Simulation summary

Q: What does RPBE//rev-vdW-DF2 give for AlCl/Cu(111) (slab cell with a surface area of 0.9 nm²) (remark: not checked against measurements)?
A: The mean adsorption energy per adsorbate (negative if bound) (1.1 per nm²) is -1.77 eV, the mean adsorption energy per adsorbate (negative if bound) (6.7 per nm²) is -1.73 eV and the mean adsorption energy per adsorbate (negative if bound) (10.0 per nm²) is -1.50 eV.

Q: What does r²SCAN give for an O atom (bonded to 3 Ga; 3.23 Å from the defect) at interstitial H (charge +1; as a hydroxyl; nearest metals Ga at 2.5 Å, Ga at 2.7 Å, Ga at 2.8 Å, Ga at 2.8 Å and Ga at 2.8 Å) in amorphous Ga2O3 (remark: not checked against measurements; a learned potential made the glass; without the cell's charged background, about 0.2 eV higher per unit of positive charge; with the core hole its sign may differ)?
A: The initial-state O 1s binding-energy shift (relative to its element's mean in the defect-free film) is 0.30 eV and the initial-state O 1s binding-energy shift (relative to the same atom without the defect) is 0.28 eV.

Task: estimate the r²SCAN + transition-state theory result for amorphous indium gallium zinc oxide (In:Ga:Zn = 1:1:4 in atomic ratio) with interstitial hydrogen (156-atom supercell, sample 2) (remark: a learned potential made the glass; the activation energy is too high, to judge by measurements).
Answer: activation energy of the defect's diffusivity (charge +1, 100 to 400 °C) 1.18 eV and log10 of the diffusivity's Arrhenius prefactor in cm²/s (charge +1, 100 to 400 °C) -1.4

Q: What does r²SCAN give for an In atom (bonded to 5 O; 2.27 Å from the defect) at an O vacancy (charge +2; the missing O was bonded to 1 In and 3 Zn; nearest metals In at 2.3 Å, Zn at 2.4 Å, Zn at 2.5 Å, Zn at 2.7 Å and Zn at 3.3 Å) in amorphous ternary oxide containing indium and zinc in a mole ratio of 1 to 2 (remark: such values missed their lab check, which had only other elements; a learned potential made the glass)?
A: The quadrupole coupling C_Q of ¹¹⁵In is 218 MHz and the field-gradient asymmetry η is 0.65.

Task: estimate the rev-vdW-DF2 result for the reaction CH3CH* + O* → CH2CH* + OH* on the Ru(10-11) surface.
Answer: C-H distance in the transition state (breaking bond) 1.45 Å, H-O distance in the transition state (forming bond) 1.35 Å, magnitude of the transition state's imaginary frequency (rigid slab) 1483 cm-1, net Bader charge on the adsorbate in the transition state -1.07 e and zero-point correction to the forward barrier -0.15 eV

Q: What does r²SCAN+rVV10 give for the antipolar Pbca phase of Hf0.5Zr0.5O2 with Ca substituted on 3.12% of the cation sites and 1.56% of the O sites vacant for charge compensation (Zr16Hf15CaO63 SQS supercell, one configuration, matched to the polar phase's (111) plane at +2% biaxial strain, own lowest-energy orientation)?
A: The mean Bader charge of Ca is 1.59 e, the mean Bader charge of Hf is 2.73 e, the mean Bader charge of Zr is 2.69 e and the mean Bader charge of O is -1.36 e.

Q: What does LAK on r²SCAN geometries give for a Ga atom (bonded to 4 O; 2.99 Å from the defect) at interstitial H (charge +1; as a hydroxyl; nearest metals Zn at 2.5 Å, In at 2.7 Å, Zn at 2.8 Å, Ga at 3.0 Å and Zn at 3.0 Å) in a-In–Ga–Zn–O with cation ratio In:Ga:Zn = 1:3:2 (remark: such values missed their lab check; a learned potential made the glass)?
A: The quadrupole coupling C_Q of ⁷¹Ga is 17.5 MHz.

Q: What does one-shot HSE06 on r²SCAN+rVV10 orbitals and geometries give for an isolated slab with 6 metal-atom layers built from bulk P21/c Hf0.5Zr0.5O2 in the (010) orientation (27 Å² in-plane cell with alternate Hf and Zr layers, 2 O removed and 2 NH substituted at each of the two surfaces) (remark: not checked against measurements; sensitive to the arrangement of H; the k-mesh can miss a band edge)?
A: The ionisation energy (mean of both faces) is 6.30 eV, the electron affinity (mean of both faces) is 1.39 eV and the computed band gap (counting any surface states) is 4.91 eV.

Q: What does transition-state theory on rev-vdW-DF2//r²SCAN+rVV10 give for methoxo(methyl)bis(methylcyclopentadienyl)hafnium adsorbed on a full inhibitor layer of acetic acid (bound by AcOH + OH* → C2H3O2* + H2O; 6.7 per nm²), less one molecule per cell, on amorphous HfO2 film surface with an areal OH density of 6.7/nm² (in-plane cell area 1.19 nm²) (remark: not checked against measurements; one patch of a glass that a learned potential made; with estimated vibrations)?
A: The log10 of the rate constant of molecular desorption in s⁻¹ (150 °C) is 11.8.

Task: estimate the r²SCAN+rVV10 result for the reaction O-TaCl4* + H2O → O-TaCl3(OH)* + HCl (co-reactant's ligand exchange; following O-H* + TaCl5 → O-TaCl4* + HCl; the grafted Ta is bonded to one O and one OH of the surface) on OH-covered a-InGaZnO4 with 6.9 OH nm⁻² (in-plane supercell area 1.16 nm²) (remark: this method missed its lab check on barriers; a higher saddle may lie on the way; one patch of a glass that a learned potential made).
Answer: transition-state energy (relative to the separated reactants) 0.09 eV and reverse barrier (from an intermediate) 0.46 eV

Task: estimate the harmonic transition-state theory on RPBE//rev-vdW-DF2 result for the reaction Al(CH3)F2* → Al(CH3)F* + F* on Al/Co-terminated CoAl(110).
Answer: log10 of the forward rate constant in s⁻¹ (200 °C) 6.5, log10 of the forward rate constant in s⁻¹ (300 °C) 7.7, log10 of the forward rate constant in s⁻¹ (400 °C) 8.6, log10 of the backward rate constant in s⁻¹ (300 °C, per site at unit coverages) 11.9 and log10 of the reaction probability per collision from the gas (300 °C) -2.0

Task: estimate the r²SCAN+rVV10 result for scandium-doped ZrO2 in the polar Pca2_1 phase, Sc on 12.5% of cation sites with compensating V_O on 3.12% of O sites (at zero stress, single quasirandom Zr28Sc4O62 supercell without domain walls, tensor axes: 1 long axis, 3 along P (P = 0 in fluorite)) (remark: not checked against measurements; the polar phase is strongly distorted).
Answer: elastic constant C11 299 GPa, elastic constant C22 390 GPa, elastic constant C33 398 GPa, elastic constant C23 134 GPa, elastic constant C13 97 GPa and elastic constant C12 140 GPa

Task: estimate the GGA-PBEsol result for Cu substituting for Al at the Σ3 (111)[1-10] symmetric tilt grain boundary in CsCl-type RuAl (1.62 solute atoms per nm²) (remark: not checked against measurements).
Answer: segregation energy from the same sort of site in bulk RuAl (negative if bound) (most stable site) -0.53 eV

Q: What does LAK ΔSCF on r²SCAN geometries give for an added F atom (bonded to 2 Hf at 2.20 to 2.32 Å and 1 Ti at 2.21 Å; 2.0 Å into the monoclinic HfO2(010) from the electrode's outer plane) at F on O's site (2.0 Å into the monoclinic HfO2(010) from the electrode's outer plane) in a stack of O-enriched TiN(001)/monoclinic HfO2(010)/TiN(001) heterostructure (O excess of 3.7 nm⁻²) (remark: atoms' shifts narrowly missed their lab check; one small model of the interface; the oxide's binding energies are probably too high)?
A: The core-level F 1s binding energy (from the Fermi level, calibrated to one measured line) is 686.51 eV.

Q: What does RPBE give for atomic O adsorbed on bare CoSi2(111), ending in a Si-Co-Si trilayer (coverage 0.91 per nm²) (remark: a bond of the surface opens)?
A: The shortest bond from adsorbate O to surface Si is 1.74 Å.

Q: What does detailed balance with unit sticking on rev-vdW-DF2 give for WBr5/t-WSi2(112) (Si-terminated) (remark: this method missed its lab check on binding energies)?
A: The log10 of the desorption rate constant in s⁻¹ (200 °C) is -17.2, the log10 of the desorption rate constant in s⁻¹ (300 °C) is -11.1 and the log10 of the desorption rate constant in s⁻¹ (400 °C) is -6.8.

Q: What does r²SCAN give for an Ru atom dissolved interstitially in amorphous Hf2Si2O5N2 (0 charge state, average over supercells) (remark: a learned potential made the glass)?
A: The Bader charge of Ru (at the transition state of migration) is 0.33 e, the net spin moment (at the transition state of migration) is 0 μB, the distance from Ru to its nearest atom (at the transition state of migration) is 2.06 Å and the strain energy of the glass (at the transition state of migration) is 1.43 eV.

Q: What does r²SCAN give for R3m InGaZnO4 with 11.1% of the Zn atoms replaced by Hf (1.4×10²¹ cm⁻³) (non-SOC calculation, crystal with distinct Ga and Zn layers, ordered array of charge-neutral dopants, undoped lattice constants from r2SCAN) (remark: the same calculation in HSE06 missed its lab check)?
A: The computed change in the band gap on doping (between the host-like band edges) is 0.124 eV.

Q: What does ωB97M-V/SMD//B3LYP-D4 give for the fourth intermediate in the aqueous cleavage of the Si-N bond of Si(NH2)2(OH)-NHSiH3 (a cluster model of silicon nitride) by HF with acetic acid (3 further explicit waters, etchant at 1 mol/L, its parts already together, associative path; at this point: adduct)?
A: The Si-N Wiberg bond order (bond to the leaving group) is 0.46, the intrinsic atomic orbital charge on the central Si is 1.81 e, the intrinsic atomic orbital charge on the leaving N is -0.94 e and the Si-F Wiberg bond order (new bond) is 0.50.

Task: estimate the transition-state theory on ωB97M-V//r²SCAN+rVV10 result for tetrakis(dimethylamido)hafnium adsorbed on a full inhibitor layer of ethanol (bound by EtOH + OH* → C2H5O* + H2O; 5.4 per nm²) on amorphous Al2O3 with 7.2 OH per nm² (1.11 nm² cell) (remark: not checked against measurements; one patch of a glass that a learned potential made; the slab has a lower form; with estimated vibrations).
Answer: Arrhenius activation energy of molecular desorption (250 °C) 0.82 eV, log10 of the rate constant of molecular desorption in s⁻¹ (150 °C) 9.3, log10 of the rate constant of molecular desorption in s⁻¹ (250 °C) 11.2 and log10 of the rate constant of molecular desorption in s⁻¹ (350 °C) 12.5

Task: estimate the PBE0-D3(BJ) on r²SCAN+rVV10 geometries result for the reaction Zr-O + H2 → Zr-H + H-O of one molecule with one Zr-O bond in a-ZrO2 (attack at the Zr of one ZrO7 unit, 2.12 Å bond taken as typical, leaving O shared by 3 Zr at 107° and 108° to this bond) (remark: not checked against measurements; a learned potential made the glass; the search is unsure in glasses with a metal).
Answer: energy of the molecule beside the bond before it reacts (relative to the free gas and the empty glass) 1.07 eV

Q: What does optB88-vdW//rev-vdW-DF2 give for Mo(PF3)6/MoSi2(10-11) (hexagonal phase, Si termination) (remark: the same calculation in rev-vdW-DF2 missed its lab check on binding energies)?
A: The harmonic free energy of adsorption at 10 Pa (200 °C) is 0.74 eV, the harmonic free energy of adsorption at 10 Pa (300 °C) is 1.03 eV and the harmonic free energy of adsorption at 10 Pa (400 °C) is 1.32 eV.

Task: estimate the r²SCAN+rVV10 result for AlH3(NMe3) adsorbed on bare Ir(111) (not dissociated, surface concentration 0.98E14 cm-2) (remark: at best metastable, as a reacted form is lower in r2SCAN+rVV10).
Answer: deformation energy of the surface 0.00 eV, deformation energy of the adsorbate 0.05 eV, interaction energy of the deformed adsorbate and surface -0.52 eV and nonlocal dispersion term of the adsorption energy -0.42 eV

Task: estimate the GGA-PBEsol result for wz-ZnO with La and compensating vacancies on 12.5% and 6.25% of the cation lattice sites, respectively (unstressed, disorder represented by a single Zn39La6O48 quasirandom cell) (remark: not checked against measurements).
Answer: longitudinal sound speed along c at open circuit 5.51 km/s

Task: estimate the rev-vdW-DF2//r²SCAN+rVV10 result for ZrCl4 adsorbed on Si(111), with one CH3 on each top Si atom (coverage 0.87 per nm², intact) (remark: not checked against measurements).
Answer: adsorption energy (negative if bound) -0.34 eV

Task: estimate the DD-r²SCAN result for C at an interstitial site (C_{i}) in alpha-quartz SiO2 (space group #154) (net magnetization 0 μB (q = +2), 1 μB (q = +1)) (remark: the same atoms are lower as another defect; one charge is never the lowest (negative U); one vibration describes it poorly; such values missed their lab check).
Answer: Huang Rhys factor (charge +2, from the geometry of charge +1) 74, effective phonon energy (charge +2, along the +2/+1 configuration coordinate) 59 meV, Huang Rhys factor (charge +1, from the geometry of charge +2) 46 and effective phonon energy (charge +1, along the +2/+1 configuration coordinate) 48 meV

Q: What does HSE06 (partly with r²SCAN force constants) + T-matrix and Boltzmann transport give for a Mn dopant on a Si site (Mn_{Si}) in β-Si3N4 (charge state -2, 5 unpaired electrons, free-carrier scattering neglected, directionally averaged) (remark: the same calculation in r2SCAN missed its lab check on dopants that give free carriers; the defect's scattering is probably a little low; leaves out scattering by the defect's spin or reorientation; may not be converged in the phonon mesh; this method makes the pure crystal's conductivity far too high)?
A: The lattice thermal conductivity at 300 K (1e17 defects/cm³) is 203 W/(m K), the lattice thermal conductivity at 300 K (1e18 defects/cm³) is 196 W/(m K), the lattice thermal conductivity at 300 K (1e19 defects/cm³) is 153 W/(m K) and the lattice thermal conductivity at 300 K (1e20 defects/cm³) is 73.8 W/(m K).

Task: estimate the LAK on r²SCAN geometries result for an O atom (bonded to 3 In; 2.87 Å from the defect) at an O vacancy holding two H (charge +2; as one H on metal and a hydroxyl; the missing O was bonded to 4 In and 1 Zn; nearest metals Zn at 2.0 Å, In at 2.3 Å, In at 2.6 Å, In at 2.7 Å and In at 2.8 Å) in amorphous ternary oxide containing indium and zinc in a mole ratio of 5 to 1 (remark: such values missed their lab check; a learned potential made the glass).
Answer: quadrupole coupling C_Q of ¹⁷O 4.76 MHz

Task: estimate the r²SCAN+rVV10 result for CN on Se's site in free-standing monolayer 2H-MoSe2 (remark: a lower bound, as the guest's own compounds aren't counted; not checked against measurements).
Answer: formation energy when neutral (Mo-rich, with C from graphite and N from N2 gas) 2.20 eV and formation energy when neutral (Se-rich, with C from graphite and N from N2 gas) 3.22 eV

Q: What does r²SCAN+rVV10 give for TiO2:Ga (rutile, 2 Ga_Ti + 1 V_O in 8 f.u.) (coherent epitaxial (101) film on IrO2, most stable of the arrangements tested, P1 structure) (remark: not checked against measurements; for one orientation of the dopants)?
A: The share of O in the valence band edge is 0.99, the share of Ti in the conduction band edge is 0.87, the share of O in the conduction band edge is 0.07 and the share of Ga in the conduction band edge is 0.05.

Task: estimate the DD-PBE0 result for interstitial oxygen in amorphous indium zinc oxide (In:Zn = 1:3) (at a site where it rests at charge 0 as a peroxide ion, with O bonded to Zn at 1.98 Å, In at 2.18 Å, and O bonded to Zn at 1.94 Å, Zn at 2.08 Å, In at 2.27 Å, Fermi level at the conduction band minimum, against ½O2) (remark: a learned potential made the glass; not checked against measurements, and a related check on crystals missed; one site in one model; includes a lasting rearrangement of the glass).
Answer: formation energy (charge 0) 0.88 eV

Q: What does r²SCAN+rVV10 give for Si0.5Ge0.5(100)-(2×1), with one Cl on each dimer atom, after replacing 0.8 Cl per nm² by F (1.23 nm² cell) (remark: one random arrangement of the alloy)?
A: The mean Bader charge before the modification (surface Si bonded to 1 F of the added atoms) is 0.94 e, the mean Bader charge after the modification (surface Si bonded to 1 F of the added atoms) is 1.09 e, the mean length of the intact back bonds to Ge, Si before the modification (surface Si bonded to 1 F of the added atoms) is 2.398 Å and the mean length of the intact back bonds to Ge, Si after the modification (surface Si bonded to 1 F of the added atoms) is 2.398 Å.